{"formula": "ZrTaC2(0 0 1)", "sg": "P4/mmm, #123", "xc": "DFT (r2SCAN)", "γ_surf [J/m²]": 1.75}
{"formula": "Bi2Ta3S6(0001)", "sg": "P63/mcm, #193", "xc": "DFT (r2SCAN)", "γ_surf [J/m²]": 0.38}
{"formula": "La2Te(1 1 2)", "sg": "Pnma, #62", "xc": "r2SCAN+rVV10", "remark": "perhaps lowered by a distortion", "γ_surf [J/m²]": 0.76}
{"formula": "MgHfO3", "sg": "R3c", "case": "(11-20) surface", "xc": "DFT (r2SCAN)", "γ_surf [J/m²]": 1.81}
{"formula": "YPdZn(11-21)", "sg": "P-62m, #189", "xc": "DFT (r2SCAN)", "γ_surf [J/m²]": 1.17}
{"formula": "Ta2PtBe2", "sg": "P4/mbm", "case": "(100) surface", "xc": "DFT (r2SCAN)", "γ_surf [J/m²]": 3.27}
{"formula": "Aurivillius-phase CaBi2Ta2O9(1 0 0)", "sg": "Cmc21, #36", "xc": "r2SCAN+rVV10", "γ_surf [J/m²]": 1.06}
{"formula": "LaPd8Cu4(1 1 0)", "sg": "I4/mmm, #139", "xc": "DFT (r2SCAN)", "γ_surf [J/m²]": 1.62}
{"formula": "MgSnAsP(0 1 0)", "sg": "Cc, #9", "xc": "r2SCAN+rVV10", "γ_surf [J/m²]": 0.82}
{"formula": "CuFeO3", "sg": "R-3", "case": "(01-12) surface", "xc": "r2SCAN+U", "γ_surf [J/m²]": 1.11}
{"formula": "MgHgSi2P4", "sg": "I-4", "case": "(101) surface", "xc": "DFT (r2SCAN)", "remark": "may be polar", "γ_surf [J/m²]": 0.96}
{"formula": "Bi(N3)3(1 1 1)", "sg": "P-1, #2", "xc": "r2SCAN+D4", "γ_surf [J/m²]": 0.28}
{"formula": "CdBeSi2N4", "sg": "I-4", "case": "(102) surface", "xc": "DFT (r2SCAN)", "γ_surf [J/m²]": 1.94}
{"formula": "Zr3Cu4Si2", "sg": "P-62m", "case": "(11-20) surface", "xc": "DFT (r2SCAN)", "γ_surf [J/m²]": 2.07}
{"formula": "ordered CuCd0.5Zn1.5GaS4(0 1 1)", "sg": "P1, #1", "xc": "DFT (r2SCAN)", "γ_surf [J/m²]": 0.39}
{"formula": "Y4ThN5(0 0 1)", "sg": "I4/mmm, #139", "xc": "DFT (r2SCAN)", "γ_surf [J/m²]": 1.08}